DFT results

SnHfGe2Si2N8 [Pm]; PBE (remark: doubtful: the cell and its end members may not have kept one structure); mixing energy relative to SnGeSiN4 and HfGeSiN4 in the P21/m structure 1.829 meV atom⁻¹